DFT results

TiWCo4 in No. 216, -3% uniaxial strain along [110], other dimensions held by MACE-MPA-0 (machine-learned potential) -> energy relative to the unstrained cell 11.91 meV/atom, uniaxial stress, positive in tension -10.82 GPa
Cd2SeTe in P-4m2, +3% biaxial strain in the (001) plane, other dimensions held by PET-MAD-S 1.6 (machine-learned potential) -> energy relative to the unstrained cell 14.71 meV/atom, mean in-plane stress, positive in tension 2.313 GPa
Ba2TiSnO6 in No. 123, +1% biaxial strain in the (110) plane by r2SCAN -> energy relative to the unstrained cell 2.410 meV/atom, mean in-plane stress, positive in tension 3.157 GPa
ordered Ge0.5Si0.5C in No. 115, -0.75% biaxial strain in the (001) plane by SevenNet-0+D3(BJ) (machine-learned potential) -> energy relative to the unstrained cell 1.109 meV/atom, mean in-plane stress, positive in tension -2.167 GPa
ordered Ta0.2Nb0.8C in No. 166, +0.75% shear strain between [11-20] and [0001] by PET-OMat-S (machine-learned potential) -> energy relative to the unstrained cell 0.394 meV/atom, shear stress 1.446 GPa
Bi2Te3 in No. 166, +2% biaxial strain in the (0001) plane, other dimensions held by GFN1-xTB (tight binding) -> energy relative to the unstrained cell 8.903 meV/atom, mean in-plane stress, positive in tension 2.177 GPa
ordered InP0.375As0.625 in No. 6, +2% biaxial strain in the (001) plane by PBEsol -> energy relative to the unstrained cell 7.562 meV/atom, mean in-plane stress, positive in tension 2.217 GPa
Ti2CSn MAX phase in P63/mmc, +1.5% shear strain between [11-20] and [1-100] by MACE-MPA-0 (machine-learned potential) -> energy relative to the unstrained cell 0.899 meV/atom, shear stress 1.278 GPa
Sc2InN3 in P4/mmm, +4.5% uniaxial strain along [001], other dimensions held by r2SCAN -> energy relative to the unstrained cell 21.20 meV/atom, uniaxial stress, positive in tension 11.60 GPa
HfPtSe4 in No. 10, +1% biaxial strain in the (100) plane, other dimensions held by r2SCAN+D3(BJ) -> energy relative to the unstrained cell 2.053 meV/atom, mean in-plane stress, positive in tension 1.379 GPa
beta-Ga2O3, +3.38% shear strain between [001] and [010] by PET-OMat-S (machine-learned potential) -> energy relative to the unstrained cell 1.617 meV/atom, shear stress 1.343 GPa
MoRu3 in No. 44, +1.5% uniaxial strain along [001], other dimensions held by PET-OMat-S (machine-learned potential) -> energy relative to the unstrained cell 4.421 meV/atom, uniaxial stress, positive in tension 6.456 GPa
LiAgSe in No. 129, -2% biaxial strain in the (001) plane by PBE -> energy relative to the unstrained cell 3.823 meV/atom, mean in-plane stress, positive in tension -1.712 GPa
ordered Cd0.5Zn0.5S0.5Se0.5 in No. 156, -2.25% biaxial strain in the (0001) plane by Stillinger-Weber (force field) -> energy relative to the unstrained cell 10.10 meV/atom, mean in-plane stress, positive in tension -3.091 GPa
NbSeTe in No. 156, -3.6% biaxial strain in the (0001) plane by r2SCAN (remark: doubtful: it includes the strain energy of another functional's geometry) -> energy relative to the unstrained cell 62.30 meV/atom
In3AlP4 in P-43m, -1.2% biaxial strain in the (001) plane by SevenNet-0 (machine-learned potential) -> energy relative to the unstrained cell 2.122 meV/atom, mean in-plane stress, positive in tension -1.145 GPa
ordered Sn0.5Ge0.5O2 in No. 65, +0.5% uniaxial strain along [100] by CHGNet 0.3.0 (machine-learned potential) -> energy relative to the unstrained cell 0.266 meV/atom, uniaxial stress, positive in tension 1.444 GPa
Pt4Ni4GeSi7 in Pm, -2.4% biaxial strain in the (001) plane by SevenNet-0 (machine-learned potential) -> energy relative to the unstrained cell 9.908 meV/atom, mean in-plane stress, positive in tension -4.829 GPa
ordered AgCl0.5Br0.5 in No. 166, -1.5% biaxial strain in the (0001) plane by GFN1-xTB (tight binding) -> energy relative to the unstrained cell 0.725 meV/atom, mean in-plane stress, positive in tension -0.324 GPa
RbKTiCl6 in F-43m, +1% uniaxial strain along [001] by PET-OMAD-S (machine-learned potential) -> energy relative to the unstrained cell 0.122 meV/atom, uniaxial stress, positive in tension 0.145 GPa
Cd6SeSTe4 in No. 143, -2.4% uniaxial strain along [1-100] by PET-OMAD-S (machine-learned potential) -> energy relative to the unstrained cell 2.208 meV/atom, uniaxial stress, positive in tension -0.948 GPa
YSc3O6 in No. 146, +2.4% uniaxial strain along [0001] by SevenNet-0+D3(BJ) (machine-learned potential) -> energy relative to the unstrained cell 3.250 meV/atom, uniaxial stress, positive in tension 3.355 GPa
Al2InGa3Sb6 in No. 157, +1.2% biaxial strain in the (0001) plane by MACE-MPA-0 (machine-learned potential) -> energy relative to the unstrained cell 2.798 meV/atom, mean in-plane stress, positive in tension 1.193 GPa
TaPbSe2 in No. 187, -3% uniaxial strain along [11-20], other dimensions held by SevenNet-l3i5 (machine-learned potential) -> energy relative to the unstrained cell 6.919 meV/atom, uniaxial stress, positive in tension -3.591 GPa